First-principles data

Calculations on the reaction Mo(EtCp)* + O* → Mo* + cyclo[C(CH2CH3)(O)CHCHCHCH]* on Mo(110) with optB88-vdW//rev-vdW-DF2 (remark: this method puts whole depositions too far uphill) yield a reaction energy at infinite separation of the adsorbed species of 1.48 eV.